Simulation summary

| crystal | space group | method | result |
|---|---|---|---|
| ScH6B | Pban, No. 50 | r²SCAN | density 1.79 g/cm³; energy above the convex hull of competing phases 38 meV/atom; cohesive energy Ec 3.37 eV atom⁻¹; density of states at the Fermi energy 0.02 per eV per atom |
| Pd8RhAs | Cmcm, No. 63 | GGA-PBE | density 10.92 g/cm³; energy above the convex hull of competing phases 20 meV/atom; cohesive energy Ec 3.98 eV atom⁻¹; density of states at the Fermi energy 1.52 per eV per atom |
| LiTlF4 | Cmmm | r²SCAN | volume per atom 12.9 Å³ per atom |
| V2P | Pnma | r²SCAN | bulk elastic modulus 219 GPa |
| TiMnO4 | P2/c, No. 13 | r2SCAN+U | calculated E_gap 1.71 eV |
| BiAl2AsO6 | R3 | r²SCAN | formation energy -2.30 eV atom⁻¹ |
| CdHgBaAs2 | I-4m2, No. 119 | r2SCAN+rVV10 | formation energy -0.63 eV atom⁻¹ |
| Ga5Zn5Ba6Si2 | P-6m2, No. 187 | r²SCAN | density 5.11 g/cm³; energy above the convex hull of competing phases 22 meV/atom; cohesive energy Ec 2.83 eV atom⁻¹; density of states at the Fermi energy 0.40 per eV per atom |